Calculated properties

| Crystal | Space group | Method | Result |
|---|---|---|---|
| cubic Ba2ScAsO6 | Fm-3m | PET-OMat-S (machine-learned potential) | Hill-averaged shear modulus G_H 93.90 GPa; Young's modulus E in the Hill approximation 231.0 GPa; C11 242.3 GPa; C12 92.86 GPa; C44 109.4 GPa; VRH Poisson's ratio 0.230 |
| rhombohedral MgGeO3 | R32 | DFT (LDA) | Hill-averaged shear modulus G_H 109.6 GPa; Young's modulus E in the Hill approximation 277.8 GPa; C11 344.0 GPa; C12 139.1 GPa; C13 111.5 GPa |
| triclinic GaAlTeSSe | P1 | MACE-MPA-0 (machine-learned potential) | Hill-averaged shear modulus G_H 19.12 GPa; Young's modulus E in the Hill approximation 47.95 GPa; max. Γ phonon freq. (computed cell) 441.2 cm-1; ΔE_mix vs. Cm GaAlS2Se and Cm GaAlTe2Se 16.20 meV per atom; VRH Poisson's ratio 0.254; polycrystalline longitudinal sound velocity 3.757 km s⁻¹ |
| rhombohedral SrNiAgZn | R3m | MACE-MPA-0 (machine-learned potential) | Hill-averaged shear modulus G_H 21.35 GPa; Young's modulus E in the Hill approximation 55.30 GPa; C11 93.35 GPa; C12 38.24 GPa; C13 21.98 GPa; C33 65.22 GPa |
| rhombohedral CaAl2Sb2 | R-3m | PET-OMAD-S (machine-learned potential) | Hill-averaged shear modulus G_H 28.85 GPa; Young's modulus E in the Hill approximation 72.08 GPa; C11 96.53 GPa; C12 24.52 GPa; C13 29.73 GPa; C33 72.69 GPa |
| trigonal Sc2AuGa3 | P3m1 | MACE-MPA-0 (machine-learned potential) | Hill-averaged shear modulus G_H 47.38 GPa; Young's modulus E in the Hill approximation 119.0 GPa; C11 154.5 GPa; C12 64.79 GPa; C13 49.38 GPa; C33 109.0 GPa |
| trigonal Na2ThSb2 | P-3m1 | PET-OMat-S (machine-learned potential) | Hill-averaged shear modulus G_H 18.99 GPa; Young's modulus E in the Hill approximation 47.94 GPa; C11 65.82 GPa; C12 21.30 GPa; C13 22.44 GPa; C33 43.79 GPa |
| monoclinic Sr3CaCl4Br4 | Cm | DFT-PBEsol | Hill-averaged shear modulus G_H 10.30 GPa; Young's modulus E in the Hill approximation 26.85 GPa; max. Γ phonon freq. (computed cell) 208.2 cm-1; ΔE_mix vs. P21/m SrClBr and P21/m CaClBr 3.333 meV per atom; VRH Poisson's ratio 0.303; polycrystalline longitudinal sound velocity 3.246 km s⁻¹ |